- amorphous SiO2 with 4.1 OH per nm², HfCl4 adsorbed on a full inhibitor layer of methanesulfonic acid (bound by MeSO3H + OH* → CH3SO3* + H2O; 3.4 per nm²), 1.45 nm² cell, gas at 10 Pa: transition-state theory on ωB97M-V//r2SCAN+rVV10 (remark: not checked against measurements; one patch of a glass that a learned potential made; the slab has a lower form; with estimated vibrations) lg θ_eq for molecular adsorption at 250 °C, with no reactions considered -0.6
- amorphous InGaZnO4 surface with an OH density of 6.9 nm⁻², tetrakis(dimethylamido)hafnium adsorbed on a full inhibitor layer of (dimethylamino)trimethylsilane (bound by SiMe3(NMe2) + H* → SiC3H9* + C2H7N; 3.4 per nm²), 1.16 nm² cell, gas at 10 Pa: transition-state theory on rev-vdW-DF2//r2SCAN+rVV10 (remark: not checked against measurements; one patch of a glass that a learned potential made; the slab has a lower form; with estimated vibrations) lg θ_eq for molecular adsorption at 250 °C, with no reactions considered -10.7